Computed values

compound	symmetry	case	method	remark	result
BaMg2Ag2Ga2	R-3m	In substituting for Ga, 1 in 8	HSE06 hybrid DFT	-	N(E) within ~0.4 eV of EF 0.438 states/eV per atom
WSi7GeC7	Cm, #8	intermediate pair configuration	r²SCAN+SOC	-	N(E) within ~0.4 eV of EF 0.200 states/eV per atom
ditungsten boride (W2B)	I4/mcm, #140	fluorine atom occupying a boron lattice site, substituted fraction x = 1/8	HSE06 hybrid DFT	-	N(E) within ~0.4 eV of EF 0.473 states/eV per atom
CoAu2Cu3Sn6	P3m1, #156	neutral missing tin atom (site 3 of 6), calculated in a cell of 36 atoms	r²SCAN+SOC	-	N(E) within ~0.4 eV of EF 0.432 states/eV per atom
URuB4	Cmmm, #65	-	DFT (PBEsol)	-	N(E) within ~0.4 eV of EF 0.927 states/eV per atom
MgTiGa2	P4/mmm, #123	neutral missing titanium atom, calculated in a cell of 32 atoms	HSE06 hybrid DFT	-	N(E) within ~0.4 eV of EF 0.327 states/eV per atom
Sr2Ni4Ga3Sn	C222, #21	aluminum atom occupying a gallium lattice site (4-fold site), substituted fraction x = 1/9	HISS	-	N(E) within ~0.4 eV of EF 0.383 states/eV per atom
Si5C	P-3m1, #164	boron atom occupying a carbon lattice site, substituted fraction x = 1/6	r2SCAN meta-GGA	-	N(E) within ~0.4 eV of EF 0.086 states/eV per atom
Zn7Al	Fm-3m, #225	neutral missing aluminum atom, calculated in a cell of 32 atoms	r²SCAN+D3(BJ)	doubtful	N(E) within ~0.4 eV of EF 0.311 states/eV per atom
Hf5In3	P63/mcm	W substituting for Hf (8-fold site), 1 in 20	r2SCAN meta-GGA	-	N(E) within ~0.4 eV of EF 0.697 states/eV per atom
HfZrTi2Al3	Amm2, #38	-	TM	-	N(E) within ~0.4 eV of EF 0.635 states/eV per atom
ZrTiNi2Ge4	P4mm, #99	bismuth atom occupying a germanium lattice site (site 1 of 3), substituted fraction x = 1/16	r2SCAN meta-GGA	-	N(E) within ~0.4 eV of EF 0.657 states/eV per atom
Pt5S3Se6Te	P3m1, #156	neutral selenium on the sulfur site (site 3 of 3), calculated in a cell of 45 atoms	GFN1-xTB (tight binding)	-	N(E) within ~0.4 eV of EF 0.300 states/eV per atom
RhNi4CuAl6	Amm2, #38	neutral interstitial hydrogen, calculated in a cell of 24 atoms	r2SCAN meta-GGA	-	N(E) within ~0.4 eV of EF 0.342 states/eV per atom
L12 AuCu3	-	-	r²SCAN+rVV10	-	N(E) within ~0.4 eV of EF 0.284 states/eV per atom
Rh	Fm-3m	Sc substituting for Rh, 1 in 27	HSE06 hybrid DFT	-	N(E) within ~0.4 eV of EF 0.913 states/eV per atom
CdI2-type palladium ditelluride	-	-	MS-PBEl	-	N(E) within ~0.4 eV of EF 0.447 states/eV per atom
Ag5Cu2	I4/mmm	-	r2SCAN meta-GGA	-	N(E) within ~0.4 eV of EF 0.270 states/eV per atom
SnSi5	Cmc21, #36	neutral interstitial lithium, calculated in a cell of 36 atoms	DFT (PBEsol)	-	N(E) within ~0.4 eV of EF 0.173 states/eV per atom
SnSi3C2Ge2	Fmm2, #42	-	EV93	-	N(E) within ~0.4 eV of EF 0.249 states/eV per atom
In3N2As	Cm, #8	neutral missing nitrogen atom (site 4 of 4), calculated in a cell of 36 atoms	rMS-RPBEl	-	N(E) within ~0.4 eV of EF 0.142 states/eV per atom
Ba2Nb5O9	P4/mmm	In substituting for Nb (5-fold site), 1 in 10	DFT-LDA	-	N(E) within ~0.4 eV of EF 0.228 states/eV per atom
Nb5Ge	Cmmm	neutral Nb vacancy (site 1 of 3), 24-atom cell	r²SCAN+SOC	-	N(E) within ~0.4 eV of EF 0.811 states/eV per atom
LaCoPdSb2	Cmme, #67	manganese atom occupying a cobalt lattice site, substituted fraction x = 1/6	DFT (PBEsol)	-	N(E) within ~0.4 eV of EF 0.566 states/eV per atom; spin polarization P close to the Fermi level -10.10 %; net magnetic moment of the simulation cell (spin only) 2.2 μB; highest spin magnetic moment among all atomic sites 2.396 μB
Ba2ZrFeO6	I4/mmm, #139	neutral missing barium atom, calculated in a cell of 30 atoms	HSE06 hybrid DFT	-	N(E) within ~0.4 eV of EF 0.081 states/eV per atom; spin polarization P close to the Fermi level 98.23 %; net magnetic moment of the simulation cell (spin only) 10 μB; highest spin magnetic moment among all atomic sites 3.356 μB
MgY2Ag	Fm-3m	Pt substituting for Ag, 1 in 8	rVV10	-	N(E) within ~0.4 eV of EF 1.010 states/eV per atom
NbCr2Se6	-	neutral missing selenium atom (next to 2 Cr and 1 Nb) in a sheet, calculated in a cell of 27 atoms	DFT (PBEsol)	-	N(E) within ~0.4 eV of EF 0.508 states/eV per atom; spin polarization P close to the Fermi level 22.58 %; highest spin magnetic moment among all atomic sites 2.558 μB
Sr2Ir3AuGa4	C222, #21	germanium atom occupying a gallium lattice site (site 1 of 3), substituted fraction x = 1/12	BEEF-vdW	-	N(E) within ~0.4 eV of EF 0.489 states/eV per atom
Y2IrNi	P4/mmm, #123	neutral iridium on the yttrium site, calculated in a cell of 32 atoms	vdW-DF-cx	-	N(E) within ~0.4 eV of EF 0.680 states/eV per atom
Mg5CuZn4	P4/mmm	-	DFT-LDA	-	N(E) within ~0.4 eV of EF 0.279 states/eV per atom
La2PdCuGe2	P-6m2, #187	neutral palladium interstitial, calculated in a cell of 24 atoms	r²SCAN+SOC	-	N(E) within ~0.4 eV of EF 0.500 states/eV per atom
Ti5TaIn4	P4/mmm, #123	neutral missing tantalum atom, calculated in a cell of 40 atoms	r2SCAN meta-GGA	-	N(E) within ~0.4 eV of EF 0.865 states/eV per atom